When a Zn atom (bonded to 4 O; 3.56 Å from the defect) at two interstitial H from a split H2 (charge 0; as one H on metal and a hydroxyl; the metals nearest to either H are Zn at 1.6 Å, Zn at 2.3 Å, Zn at 2.4 Å, Zn at 2.4 Å and Zn at 2.6 Å) in a-InZnO (In:Zn = 1:3) is calculated with HSE06 on r2SCAN geometries (remark: such values missed their lab check; a learned potential made the glass), the ⁶⁷Zn C_Q is -15.2 MHz. We ran PBEsol on r2SCAN geometries on Ge migration by the vacancy mechanism in RhSi (space group Pnma) (on Si's site, paired with a vacancy of Si, axes b < a < c) (remark: not checked against measurements) and found that its solute–vacancy binding energy (positive = attractive) is 0.10 eV. When H loss from Nb(CH3)3Cl2* to give Nb(CH2)(CH3)2Cl2* and H* on the Si-terminated (10-12) facet of NbSi2 already carrying 7.8 Cl adatoms per nm² (in-plane cell area 1.53 nm²) is calculated with rev-vdW-DF2 (remark: this method missed its lab check on clean surfaces' barriers; the layer has a lower arrangement that the search missed; the surface itself rearranges; the layer rearranges into a higher form than its reference, and a lower one may exist), the ETS − E(gas-phase reactant) is 1.21 eV. When a shorted MIM capacitor with Rh(110) electrodes and a tetragonal (P42/nmc) ZrO2(100) dielectric (thickness 8 cation planes, lattice fixed to that of the polar phase, pseudocubic notation, in-plane fourfold axis along the long axis of the polar phase, fcc Rh electrodes matched to the film, abrupt single-domain) is calculated with RPBE on r2SCAN+rVV10 geometries (remark: not checked against measurements), the E(capacitor) − E(same capacitor, polar film) is 26 meV per formula unit and the two-interface and field contribution to the energy versus the polar capacitor is -0.16 J m⁻². When the reaction WF6 → WF5* + F* (dissociative adsorption) on clean α-quartz SiO2(0001) terminated with Si–O–Si bridges (in-plane supercell area of 1.44 nm²) is calculated with r2SCAN+rVV10 (remark: another bond may react more easily; may be largely strain; one edge is a state of the slab's back), the calculated E_gap (thin slab, incl. surface states, products adsorbed) is 3.95 eV. When a nearest-neighbor Va_{O}–Ag_{Zn} pair in B4 zinc oxide (net charge 0, electron spin 1/2, roughly Cs local symmetry) is calculated with r2SCAN on HSE06 geometries (remark: this charge is never the stable one), the integrated spin density summed over all Ag sites is 0.17 electrons, the integrated spin density summed over all O sites is 0.43 electrons and the integrated spin density summed over all Zn sites is 0.40 electrons. We ran harmonic transition-state theory on RPBE//rev-vdW-DF2 on HCOOH* → CHOH* + O* on Ru(0001) precovered with 5.9 CH3/nm² (in-plane cell area 1.02 nm²) and found that its log10(kf/s⁻¹) at 200 °C is -0.6, its log10(kf/s⁻¹) at 300 °C is 1.6 and its log10(kf/s⁻¹) at 400 °C is 3.2. When In on P's site in zinc-blende InP (space group F-43m) (charge -1, spin 1/2, about Cs symmetry, nucleus: In with 4 In at 2.63 to 2.79 Å, part of the defect and with the most spin) is calculated with r2SCAN on HSE06 geometries (remark: the isotropic part lacks core polarization; in a test radical the isotropic part was over 25% off the all-electron value), the ¹¹⁵In isotropic hyperfine constant is -166 MHz and the anisotropic ¹¹⁵In hyperfine interaction constant b (A∥ = a + 2b) is 140 MHz. We ran RPBE//r2SCAN+rVV10 on the reaction AsH3(g) + Cl* → AsH2* + HCl(g) (exchange with a surface group; the molecule's H atom bonds to the surface group's Cl atom, and the rest of the molecule stays on the surface) at a surface Ga atom on otherwise clean GaAs(001) with the c(4×4)α reconstruction (H-capped neighbouring As, middle dimer of the block, lateral cell 1.28 nm²) (remark: not checked against measurements; a lower path may exist; the barrier may be largely the molecule's release from another site) and found that its activation energy from the adsorbed state is 1.50 eV, its ΔETS with reactants at infinite separation as reference is 1.36 eV and its energy barrier of the reverse surface reaction, from adsorbed products is 0.31 eV. We ran r2SCAN ΔSCF on r2SCAN+rVV10 geometries on a C atom (bonded to 3 H and C; one of 3 alike) of intact adsorbed tBuOH on (111) surface of iridium with 25% of its fcc hollows occupied by oxygen in a 2×2 superstructure (at a coverage of 0.98/nm²) (remark: not checked against measurements) and found that its initial-state part of the C 1s shift (relative to C bonded to 3 H and C in gaseous tBuOH, after adding the adsorbate-free surface's work function) is 1.22 eV. When a nearest-neighbor Si_{Al}–C_{O} pair in sapphire (alumina) (charge +2, spin 1/2, about C1 symmetry, nucleus: Al with 6 O at 1.83 to 2.01 Å, 2.95 Å from the atom with the most spin) is calculated with hybrid DFT (HSE06), the ²⁷Al nuclear quadrupole coupling constant (NQCC) is 5.78 MHz, the asymmetry parameter of the electric-field-gradient (EFG) tensor is 0.54, the spin density integrated over the atom's Voronoi cell is 0.006 electrons, the s-orbital spin population in the atom's PAW sphere is 0.002 electrons, the integrated p spin density inside the atomic PAW sphere is 0.003 electrons and the d contribution to the site's PAW-sphere spin magnetisation is 0.001 electrons. We ran hybrid DFT (HSE06) on an O vacancy near the o-HfO2(100)/a-Al2O3 interface (2.8 Å inside o-HfO2 from interface #2, site with 4 Hf neighbours) (remark: one site in one model) and found that its total spin moment in charge state 0 is 0.00 μ_B and its d_min(Hf–Hf) across the vacancy, q = 0 is 3.23 Å. When α-Ga2O3 (R-3c) with Nb on 3.12% of the Ga sites (1.3×10²¹ cm⁻³) (periodic array of neutral dopants, at the undoped r2SCAN lattice, no spin-orbit coupling) is calculated with TASK on r2SCAN geometries (remark: not checked against measurements), the supercell magnetic moment per dopant atom is 2 μ_B, the local magnetic moment of Nb is 1.58 μ_B and the moment carried by the atoms neighbouring niobium is -0.04 μ_B. We ran r2SCAN+rVV10 on a C atom (bonded to 3 H and Al; C-Al 2.01 Å; one of 2 alike) of intact adsorbed AlMe3 on β-Si3N4 (10-10) with surface densities of 4.5 nm⁻² for NH2 and 4.5 nm⁻² for NH (at a coverage of 0.76/nm²) and found that its bond distance R(C–H) is 1.10 Å and its z coordinate relative to the highest non-hydrogen atom of the slab without adsorbate is 1.0 Å. We ran PBE0-D3(BJ)//ωB97X-D3(BJ) on TiBr4 + SiHCl → Ti(SiHBrCl)Br3 (insertion, gas phase) (remark: the same calculation in ωB97M-V missed its lab check on transition metals' reaction enthalpies) and found that its enthalpy change from reactants to products at 298 K is -137.5 kJ/mol. We ran BEEF-vdW on rev-vdW-DF2 geometries on an ordered monolayer of C6H6O (R-OH → RO* + ½ H2, R = phenyl) on bare (110)-oriented molybdenum surface (remark: not checked against measurements; a small difference, which magnifies errors; at one density or more, a ring has leant over, and binds through its carbons) and found that its differential reaction energy per molecule from 3.58 to 4.09 molecules/nm² (negative = favorable) is -2.6 eV and its differential reaction energy per molecule from 4.09 to 4.77 molecules/nm² (negative = favorable) is -2.7 eV. When gaseous HfCp(NMe2) (name: (cyclopentadienyl)(dimethylamido)hafnium) is calculated with G0W0@ωB97X-D3(BJ)//ωB97X-D3(BJ) (remark: not checked against measurements; spin-contaminated), the BE of occupied level 13 (levels counted from the highest, degeneracies grouped) is 19.6 eV, the BE of occupied level 14 (levels counted from the highest, degeneracies grouped) is 22.5 eV, the BE of occupied level 15 (levels counted from the highest, degeneracies grouped) is 22.6 eV, the BE of occupied level 16 (levels counted from the highest, degeneracies grouped) is 26.7 eV and the BE of occupied level 17 (levels counted from the highest, degeneracies grouped) is 27.0 eV. We ran RPBE//r2SCAN+rVV10 on the reaction N2H4 → NHNH2* + H* (dissociative adsorption) on bare (101) surface of anatase TiO2 (in-plane supercell area of 1.16 nm²) (remark: not checked against measurements) and found that its reactant adsorption energy (negative if bound) is -0.64 eV, its reaction energy relative to the separated reactants is 0.32 eV and its ΔE_rxn relative to the separated reactants, best site found is 0.18 eV. We ran DFT (LDA) on single layer SnSiSe2 of SnS type (upper: Si and Se, lower: Sn and Se) (polar displacement along the zigzag axis, polar-form lattice) (remark: not checked against measurements) and found that its ΔE vs. the polar structure is 86.91 meV per 4-atom cell. When a nearest-neighbor H_{i}–Be_{B} pair in zincblende boron nitride (charge -1, spin 1/2, about C3v symmetry, nucleus: N with 4 B at 1.55 to 1.59 Å, 1.89 Å from the atom with the most spin, mean of 3 alike) is calculated with r2SCAN on HSE06 geometries (remark: this charge is never the stable one; in a test radical the isotropic part was over 25% off the all-electron value), the isotropic hyperfine parameter A_iso of ¹⁴N is 20.5 MHz and the axial part b of the ¹⁴N hyperfine interaction (A∥ = a_iso + 2b) is 2.25 MHz. When a nearest-neighbor Va_{O}–Ti_{Hf} pair in monoclinic hafnium oxide (space group P2_1/c, #14) (at the O site with 3 Hf neighbors (average distance 2.08 Å), spin moment 0 μB in the +2 charge state and 1 μB in the +1 charge state) is calculated with DD-r2SCAN, the mass-weighted structural difference ΔQ = (Σ mi ΔR_i²)^½ between charge states +2 and +1 is 1.77 amu^½ Å and the max. atomic displacement, +2/+1 is 0.12 Å. We ran PBEsol ΔSCF on r2SCAN+rVV10 geometries on a Cl atom (bonded to Ta of the surface; accepting an H bond from O) of reacted HCl (split into Cl (on Ta) and H (on O)) on a-Ta2O5 functionalized with OH at 4.7 groups/nm² (at a coverage of 0.79/nm²) (remark: not checked against measurements; one small patch, and a learned potential made the glass; the surface is metastable, as it has a lower form; other products may be lower) and found that its ΔBE(Cl 2p3/2) vs. Cl bonded to H in HCl(g) is -4.47 eV. When the Ta_{Nb} defect in NbN (niobium nitride) (space group P-6m2, #187) is calculated with PBEsol on r2SCAN geometries (remark: not checked against measurements), the heat of solution of tantalum (references: bulk Ta and bulk Nb) is -0.02 eV. When the product complex of the gas-phase protolysis ReF6 + CH3CH(CH3)OH → Re(CH3CH(CH3)O)F5 + HF (doublet) is calculated with ωB97X-D3(BJ), the entropy relative to the separated reactants at 298 K and 1 bar is -149.6 J/(mol K), the net Hirshfeld charge on the first reactant moiety is -0.34 e and the net spin population on the first reactant fragment is 1.03.